Calculations on Cs2I6SbTl (space group No. 148) with r²SCAN+rVV10 yield a CBM effective mass of 0.37 m₀. With r²SCAN, we obtain for ordered PbSn0.5Ge0.5S2 (space group No. 8) a CBM effective mass of 0.28 m₀. With r²SCAN, we obtain for LiMgN (lithium magnesium nitride) (space group No. 216) a CBM effective mass of 0.39 m₀. With r²SCAN, we obtain for ordered CdSiSb0.5As1.5 (space group No. 5) a CBM effective mass of 0.09 m₀.